Task: estimate the DFT (PBEsol) result for C8TaTi6W in P2/m.
Answer: V/N 10.1 Å³ per atom